Relaxed structures from a DFT study of the aqueous cleavage of the Si-Si bond of SiF3-Si(GeH3)3 (a cluster model of SiGe) by water; 3 further explicit waters

They can include metastable forms and fragments. Learned potentials proposed many of the starting structures.

The reactants' complex (3 F, 3 Ge, 17 H, 4 O and 2 Si atoms, singlet), relaxed in B3LYP-D4 in a continuum of water:
29
pbc="F F F"
F 0.895 0.276 2.419
Si -0.473 0.368 1.578
F -1.546 0.628 2.769
F -0.495 1.795 0.841
Si -1.154 -1.517 0.412
Ge -1.547 -0.962 -1.883
Ge 0.536 -3.193 0.661
Ge -3.186 -2.246 1.449
O 1.558 4.029 -0.84
O 1.452 0.27 -0.316
O 2.979 2.295 0.755
O 0.755 1.899 -2.377
H -2.634 -1.905 -2.439
H -0.264 -1.136 -2.715
H -2.04 0.492 -2.013
H 0.018 -4.521 0.074
H 1.823 -2.788 -0.085
H 0.866 -3.403 2.152
H -2.955 -2.57 2.939
H -3.698 -3.516 0.741
H -4.272 -1.155 1.346
H 2.12 3.498 -0.222
H 2.166 4.645 -1.274
H 1.18 0.759 -1.136
H 1.88 -0.546 -0.616
H 2.493 1.493 0.442
H 2.764 2.365 1.698
H -0.211 1.912 -2.463
H 0.987 2.734 -1.898

The products' complex (3 F, 3 Ge, 17 H, 4 O and 2 Si atoms, singlet), relaxed in B3LYP-D4 in a continuum of water:
29
pbc="F F F"
F -1.689 3.62 0.981
Si -0.505 2.597 1.624
F 0.75 1.599 2.25
F -0.09 3.748 2.713
Si -0.63 -1.37 -0.398
Ge -2.387 -2.916 0.082
Ge 1.275 -2.495 -1.303
Ge -1.365 0.28 -1.963
O -1.671 1.494 2.044
O 0.308 2.594 0.143
O 2.727 -0.032 1.371
O 2.286 1.298 -0.71
H -3.606 -2.194 0.697
H -1.919 -3.998 1.078
H -2.848 -3.621 -1.21
H 2.042 -3.266 -0.206
H 0.855 -3.503 -2.393
H 2.254 -1.488 -1.947
H -2.077 -0.415 -3.145
H -2.355 1.28 -1.332
H -0.17 1.069 -2.537
H 1.453 1.838 -0.382
H -0.215 -0.716 0.868
H 2.009 0.748 -1.467
H -0.134 3.095 -0.56
H -1.324 0.683 2.443
H 1.986 0.387 1.861
H 2.506 -0.975 1.312
H 2.532 0.66 0.085

An intermediate (3 F, 3 Ge, 17 H, 4 O and 2 Si atoms, singlet), relaxed in B3LYP-D4 in a continuum of water:
29
pbc="F F F"
F -1.308 -1.056 -1.57
Si 0.063 -0.081 -2.012
F 1.419 0.848 -2.525
F -0.629 0.141 -3.49
Si -0.329 1.41 -0.245
Ge -1.371 3.37 -1.141
Ge 1.735 2.103 0.739
Ge -1.743 0.542 1.473
O 1.764 -1.76 2.176
O 0.825 -3.052 0.154
O 1.035 -1.462 -1.862
O -1.731 -3.021 0.236
H -2.741 3.033 -1.771
H -1.606 4.437 -0.048
H -0.491 4.007 -2.24
H 2.59 0.887 1.174
H 2.594 2.927 -0.245
H 1.502 2.965 2.001
H -1.98 1.598 2.577
H -3.124 0.132 0.915
H -1.125 -0.701 2.149
H 2.632 -2.091 2.46
H 1.92 -0.831 1.928
H 0.946 -2.446 -0.661
H 1.209 -2.549 0.959
H -0.194 -3.116 0.282
H 1.966 -1.307 -2.086
H -1.766 -2.271 -0.399
H -2.061 -2.656 1.073

The products' complex (3 F, 3 Ge, 17 H, 4 O and 2 Si atoms, singlet), relaxed in B3LYP-D4 in a continuum of water:
29
pbc="F F F"
F 0.877 -2.667 3.668
Si 0.299 -1.891 2.351
F -0.565 -0.836 3.326
F 1.288 -2.827 1.352
Si -0.672 0.177 -1.421
Ge -1.526 -0.411 -3.576
Ge 0.766 2.074 -1.662
Ge -2.5 0.68 0.032
O 1.189 -0.519 1.793
O -1.096 -2.417 1.635
O 0.689 1.901 2.368
O 3.117 -0.568 0.125
H -2.374 0.746 -4.144
H -2.42 -1.668 -3.501
H -0.382 -0.698 -4.574
H 0.224 3.021 -2.753
H 0.886 2.899 -0.362
H 2.191 1.639 -2.072
H -3.294 1.87 -0.55
H -2.032 1.071 1.447
H -3.463 -0.519 0.152
H 0.108 -0.97 -0.892
H 1.951 -0.572 1.104
H 2.983 0.09 -0.578
H -0.965 -3.057 0.92
H 0.966 0.456 2.052
H 0.838 2.413 1.554
H -0.262 2 2.546
H 3.18 -1.419 -0.34

An intermediate (3 F, 3 Ge, 17 H, 4 O and 2 Si atoms, singlet), relaxed in B3LYP-D4 in a continuum of water:
29
pbc="F F F"
F -2.083 0.363 0.374
Si -0.687 0.375 1.383
F 0.632 0.234 2.45
F -1.542 1.184 2.525
Si 0.643 1.385 -0.253
Ge -0.598 2.681 -1.829
Ge 2.359 2.724 0.733
Ge 1.702 -0.441 -1.386
O -2.391 -1.041 -2.004
O -0.833 -1.356 1.468
O 1.126 -2.863 2.129
O -2.257 -2.828 0.02
H -1.444 3.757 -1.112
H -1.555 1.803 -2.661
H 0.351 3.406 -2.808
H 3.164 3.475 -0.351
H 1.763 3.78 1.69
H 3.348 1.857 1.541
H 0.677 -1.272 -2.189
H 2.377 -1.386 -0.366
H 2.786 0.05 -2.369
H -1.542 -1.052 -2.474
H -2.278 -0.352 -1.319
H -0.045 -1.925 1.794
H -1.474 -1.938 0.874
H 1.462 -2.722 3.029
H 1.868 -2.63 1.545
H -3.149 -2.97 0.375
H -2.379 -2.296 -0.811

An intermediate (3 F, 3 Ge, 17 H, 4 O and 2 Si atoms, singlet), relaxed in B3LYP-D4 in a continuum of water:
29
pbc="F F F"
F 0.54 -0.308 -4.723
Si 0.262 -0.431 -3.165
F -0.658 -1.705 -2.957
F -0.602 0.843 -2.784
Si -1.072 -0.662 0.817
Ge -0.615 1.697 1.062
Ge -3.233 -0.5 -0.246
Ge -1.893 -0.985 3.064
O 3.006 0.426 0.978
O 2.678 1.821 -1.065
O 1.885 -1.639 -0.056
O 1.645 -0.499 -2.383
H -0.177 2.397 -0.259
H 0.581 1.946 2.034
H -1.753 2.608 1.618
H -3.175 -0.049 -1.732
H -3.963 -1.875 -0.285
H -4.258 0.466 0.421
H -2.485 -2.407 3.292
H -3.01 -0.015 3.557
H -0.766 -0.857 4.131
H 2.423 0.76 1.687
H 0.921 -1.568 0.253
H 1.893 2.38 -0.924
H 2.38 1.13 -1.693
H 2.886 1.076 0.144
H 2.166 -2.562 0.071
H 1.774 -1.019 -1.525
H 2.616 -0.469 0.666

A reactant or product on its own (3 F, 3 Ge, 9 H and 2 Si atoms, singlet), relaxed in B3LYP-D4 in a continuum of water:
17
pbc="F F F"
F 2.687 0.136 1.768
Si 1.665 1.084 0.967
F 1.208 2.179 2.052
F 2.599 1.904 -0.053
Si -0.078 -0.048 -0.044
Ge 0.93 -1.687 -1.472
Ge -1.331 1.587 -1.268
Ge -1.358 -1.043 1.72
H 1.826 -0.998 -2.518
H -0.186 -2.466 -2.192
H 1.777 -2.665 -0.636
H -2.502 0.881 -1.976
H -0.432 2.263 -2.32
H -1.886 2.654 -0.306
H -2.54 -1.808 1.096
H -0.482 -2.025 2.521
H -1.898 0.049 2.662
